Simulation summary

Within SCAN+rVV10, the U-Ag-Al compound UAgAl (#194) is found to have a formation energy of 0.0 eV atom⁻¹.

manganese osmium silicide (MnOsSi<sub>2</sub>) (#4) was studied in r2SCAN, where its formation energy equals -0.4 eV atom⁻¹.

Within SCAN, zirconium platinum ruthenium silicide (Zr<sub>2</sub>PtRu<sub>3</sub>Si<sub>4</sub>) (#115) (remark: doubtful: it includes the strain energy of another functional's geometry) is found to have a formation energy of -0.9 eV atom⁻¹.

scandium hafnium antimonide (ScHfSb) (#129) was studied in revTPSS, where its formation energy equals -0.7 eV atom⁻¹.

lutetium tin oxide (Lu<sub>2</sub>SnO) (#129) was studied in PBEsol, where its formation energy equals -1.9 eV atom⁻¹.

Within r2SCAN, zirconium tungsten selenide (ZrW<sub>4</sub>Se<sub>10</sub>) (#164) (remark: doubtful: it includes the strain energy of another functional's geometry) is found to have a formation energy of -0.5 eV atom⁻¹.

Within BEEF-vdW, the Ir-Ni-Cu-Al compound IrNiCu<sub>3</sub>Al<sub>5</sub> (#99) is found to have a formation energy of -0.4 eV atom⁻¹.

Sc<sub>2</sub>In<sub>2</sub>As<sub>3</sub>F<sub>3</sub> (#5) was studied in PET-MAD-S 1.6+D3(BJ) (machine-learned potential), where its formation energy equals -1.9 eV atom⁻¹.

Within r2SCAN+D3(BJ), V5S2 (I4/mmm) is found to have a formation energy of -0.7 eV atom⁻¹.

the Ni-Cu-Al compound NiCu<sub>4</sub>Al<sub>5</sub> (#156) was studied in mBEEF (remark: doubtful: it includes the strain energy of another functional's geometry), where its formation energy equals -0.2 eV atom⁻¹.

Within SOGGA, the Sr-Pt-Cu-Sn compound Sr<sub>2</sub>Pt<sub>3</sub>CuSn<sub>4</sub> (#115) is found to have a formation energy of -0.7 eV atom⁻¹.

Ba<sub>2</sub>Ag<sub>2</sub>O<sub>2</sub>Se (#71) was studied in PBEsol, where its formation energy equals -1.4 eV atom⁻¹.

Within SevenNet-l3i5 (machine-learned potential), the Rh-Cu compound Rh<sub>5</sub>Cu (#164) is found to have a formation energy of 0.0 eV atom⁻¹.

silver vanadium oxide (AgVO<sub>3</sub>) (#148) was studied in LDA, where its formation energy equals -2.1 eV atom⁻¹.

MnNi6In (P4/mmm) was studied in rSCAN (remark: doubtful: it includes the strain energy of another functional's geometry), where its formation energy equals -0.1 eV atom⁻¹.

Within PBEsol, zinc blende SrO (#216) is found to have a formation energy of -2.6 eV atom⁻¹. In experiments on SrO (NaCl type, Fm-3m), the formation enthalpy is -141.1 kcal/mol.

the Fe-Pt-Co compound Fe<sub>2</sub>Pt<sub>3</sub>Co<sub>2</sub> (#12) was studied in optPBE-vdW (remark: doubtful: it includes the strain energy of another functional's geometry), where its formation energy equals -0.1 eV atom⁻¹.

Within MS1, cesium scandium manganese bromide (CsScMnBr<sub>6</sub>) (#149) (remark: doubtful: it includes the strain energy of another functional's geometry) is found to have a formation energy of -1.7 eV atom⁻¹.

Within PBEsol, Cd6S4SeTe (Cm) is found to have a formation energy of -0.6 eV atom⁻¹.

Pb3Ge2Sn (I-4m2) was studied in PBEsol, where its formation energy equals 0.2 eV atom⁻¹.

CoPtSi (P63/mmc) was studied in PBEsol, where its formation energy equals -0.5 eV atom⁻¹.

PS<sub>2</sub> (#164) was studied in HSE06+D3(BJ), where its formation energy equals -0.1 eV atom⁻¹.

Mg8S5Se2Te (P3m1) was studied in HSE06, where its formation energy equals -1.4 eV atom⁻¹.

Within PBEsol, the W-Rh-Co-Al compound W<sub>2</sub>Rh<sub>2</sub>CoAl<sub>5</sub> (#2) (P-1 configuration) is found to have a formation energy of -0.5 eV atom⁻¹.

Within HSE06, the Ti-Mo compound Ti<sub>5</sub>Mo<sub>3</sub> (#123) is found to have a formation energy of 0.0 eV atom⁻¹.

magnesium cobalt sulfide (Mg<sub>5</sub>CoS<sub>6</sub>) (#12) was studied in r2SCAN (remark: doubtful: the run may have ended in a false, metastable or unconverged electronic or spin state), where its formation energy equals -1.4 eV atom⁻¹.

TiTa<sub>3</sub>Si<sub>2</sub>C<sub>6</sub> (#156) was studied in MS-PBEl, where its formation energy equals 0.0 eV atom⁻¹.

Within PBEsol, barium calcium tantalum oxide (Ba<sub>2</sub>CaTaO<sub>6</sub>) (#12) is found to have a formation energy of -2.9 eV atom⁻¹.

ZrNb2WC4 (C2/m) was studied in SevenNet-l3i5 (machine-learned potential), where its formation energy equals -0.4 eV atom⁻¹.

the Au-Ag-Zn compound Au<sub>2</sub>AgZn (#123) was studied in HSE06 (remark: doubtful: it includes the strain energy of another functional's geometry), where its formation energy equals -0.2 eV atom⁻¹.

Within PET-MAD-S 1.6 (machine-learned potential), InAl<sub>3</sub>BP<sub>5</sub> (#160) is found to have a formation energy of -0.4 eV atom⁻¹.

Within PBEsol, SrO<sub>6</sub>Br<sub>2</sub> (#15) is found to have a formation energy of -0.8 eV atom⁻¹.